First-principles data

Within r²SCAN, Ir (Fm-3m) (under a constant hydrostatic pressure of 8 GPa, in tension along [111], other stresses relaxed, stress and strain counted from the hydrostatic state) (remark: past the first instability in r2SCAN) is found to have a true tensile stress (at 10% tensile strain) of 49.0 GPa, a true tensile stress (at 12.5% tensile strain) of 53.7 GPa, a true tensile stress (at 15% tensile strain) of 55.8 GPa, a true tensile stress (at 17.5% tensile strain) of 56.8 GPa, a true tensile stress (at 20% tensile strain) of 56.7 GPa and a true tensile stress (at 22.5% tensile strain) of 55.4 GPa.